We ran DFT (r2SCAN) on LiTiNi2 (space group Fm-3m) and found that its spectral width of the hyperbolic region is 0.00 eV, its chroma C* is 7, its lightness L* is 76, its a* value is 1, its CIE 1976 colour parameter b* is -6 and its smallest principal value of ħω_p is 5.85 eV.
We ran DFT (r2SCAN) on LiPb2 (space group I41/amd) and found that its spectral width of the hyperbolic region is 0.00 eV, its chroma C* is 2, its lightness L* is 91, its a* value is 1, its CIE 1976 colour parameter b* is 2 and its smallest principal value of ħω_p is 4.85 eV.
We ran DFT (r2SCAN) on LiGaAl (space group Cmmm) and found that its spectral width of the hyperbolic region is 0.00 eV, its chroma C* is 3, its lightness L* is 88, its a* value is 0.00, its CIE 1976 colour parameter b* is -3 and its smallest principal value of ħω_p is 7.45 eV.
We ran r²SCAN+rVV10 on Ti2CdC (space group P63/mmc) and found that its spectral width of the hyperbolic region is 0.00 eV, its chroma C* is 7, its lightness L* is 71, its a* value is 6, its CIE 1976 colour parameter b* is -3 and its smallest principal value of ħω_p is 1.98 eV.
We ran DFT (r2SCAN) on Pd3SnPo (space group P-6m2) and found that its spectral width of the hyperbolic region is 0.00 eV, its chroma C* is 7, its lightness L* is 78, its a* value is 7, its CIE 1976 colour parameter b* is 1 and its smallest principal value of ħω_p is 5.08 eV.
We ran DFT (r2SCAN) on AgTeS (space group P213) and found that its spectral width of the hyperbolic region is 0.00 eV, its chroma C* is 10, its lightness L* is 61, its a* value is -10, its CIE 1976 colour parameter b* is 0.00 and its smallest principal value of ħω_p is 3.50 eV.
When D023 MgAg3 (space group I4/mmm) is calculated with DFT (r2SCAN), the spectral width of the hyperbolic region is 0.00 eV, the chroma C* is 25, the lightness L* is 95, the a* value is -1, the CIE 1976 colour parameter b* is 25 and the smallest principal value of ħω_p is 6.29 eV.
When Pd3Te2 (space group Cmcm) is calculated with DFT (r2SCAN), the spectral width of the hyperbolic region is 0.00 eV, the chroma C* is 14, the lightness L* is 80, the a* value is 2, the CIE 1976 colour parameter b* is 14 and the smallest principal value of ħω_p is 3.52 eV.
We ran r²SCAN+rVV10 on BaPtSb2 (space group Cmcm) and found that its spectral width of the hyperbolic region is 0.09 eV, its chroma C* is 2, its lightness L* is 73, its a* value is 0.00, its CIE 1976 colour parameter b* is 2 and its smallest principal value of ħω_p is 2.29 eV.
We ran DFT (r2SCAN) on MnP-type PdSi (space group Pnma) and found that its spectral width of the hyperbolic region is 0.00 eV, its chroma C* is 2, its lightness L* is 75, its a* value is 0.00, its CIE 1976 colour parameter b* is -2 and its smallest principal value of ħω_p is 4.94 eV.
We ran DFT (r2SCAN) on CaY3Pd4 (space group Im-3m) and found that its spectral width of the hyperbolic region is 0.00 eV, its chroma C* is 19, its lightness L* is 78, its a* value is 5, its CIE 1976 colour parameter b* is 18 and its smallest principal value of ħω_p is 5.98 eV.
We ran DFT (r2SCAN) on BaPdSi3 (space group I4mm) and found that its spectral width of the hyperbolic region is 0.00 eV, its chroma C* is 3, its lightness L* is 73, its a* value is 1, its CIE 1976 colour parameter b* is -3 and its smallest principal value of ħω_p is 3.62 eV.
We ran DFT (r2SCAN) on Zr4CN3 (space group R-3m) and found that its spectral width of the hyperbolic region is 0.00 eV, its chroma C* is 57, its lightness L* is 85, its a* value is 6, its CIE 1976 colour parameter b* is 56 and its smallest principal value of ħω_p is 5.99 eV.
We ran DFT (r2SCAN) on 1T-RhTe2 (space group P-3m1) and found that its spectral width of the hyperbolic region is 0.00 eV, its chroma C* is 4, its lightness L* is 77, its a* value is 0.00, its CIE 1976 colour parameter b* is -4 and its smallest principal value of ħω_p is 3.91 eV.
When 1T-NbSe2 is calculated with r²SCAN+rVV10, the spectral width of the hyperbolic region is 0.02 eV, the chroma C* is 15, the lightness L* is 63, the a* value is 10, the CIE 1976 colour parameter b* is 12 and the smallest principal value of ħω_p is 2.45 eV.
When MgAg5Zn4 (space group P21) is calculated with DFT (r2SCAN), the spectral width of the hyperbolic region is 0.00 eV, the chroma C* is 1, the lightness L* is 90, the a* value is -1, the CIE 1976 colour parameter b* is 0.00 and the smallest principal value of ħω_p is 4.31 eV.
When LuRe2Si2 (space group I4/mmm) is calculated with DFT (r2SCAN), the spectral width of the hyperbolic region is 0.00 eV, the chroma C* is 8, the lightness L* is 74, the a* value is 6, the CIE 1976 colour parameter b* is 5 and the smallest principal value of ħω_p is 5.02 eV.
We ran r²SCAN+rVV10 on Ca4In2N (space group Cmmm) and found that its spectral width of the hyperbolic region is 0.19 eV, its chroma C* is 3, its lightness L* is 74, its a* value is -1, its CIE 1976 colour parameter b* is 3 and its smallest principal value of ħω_p is 1.96 eV.
When NiS (space group R3m) is calculated with DFT (r2SCAN), the spectral width of the hyperbolic region is 0.00 eV, the chroma C* is 5, the lightness L* is 80, the a* value is 0.00, the CIE 1976 colour parameter b* is 5 and the smallest principal value of ħω_p is 1.88 eV.
When Sr2MgZn3 (space group P-6m2) is calculated with DFT (r2SCAN), the spectral width of the hyperbolic region is 0.00 eV, the chroma C* is 11, the lightness L* is 86, the a* value is -5, the CIE 1976 colour parameter b* is 10 and the smallest principal value of ħω_p is 4.84 eV.
When C15b Laves phase MgCu4Sn is calculated with DFT (r2SCAN), the spectral width of the hyperbolic region is 0.00 eV, the chroma C* is 5, the lightness L* is 89, the a* value is -1, the CIE 1976 colour parameter b* is 5 and the smallest principal value of ħω_p is 4.27 eV.
We ran DFT (r2SCAN) on BaMg2Al2 (space group I4/mmm) and found that its spectral width of the hyperbolic region is 0.00 eV, its chroma C* is 6, its lightness L* is 78, its a* value is 5, its CIE 1976 colour parameter b* is 3 and its smallest principal value of ħω_p is 4.11 eV.
When ZrSiI (space group P4/nmm) is calculated with r²SCAN+rVV10, the spectral width of the hyperbolic region is 0.10 eV, the chroma C* is 5, the lightness L* is 67, the a* value is 3, the CIE 1976 colour parameter b* is 3 and the smallest principal value of ħω_p is 1.11 eV.
When Lu2Mg3Pd5 (space group R-3m) is calculated with DFT (r2SCAN), the spectral width of the hyperbolic region is 0.00 eV, the chroma C* is 10, the lightness L* is 80, the a* value is 0.00, the CIE 1976 colour parameter b* is 10 and the smallest principal value of ħω_p is 6.06 eV.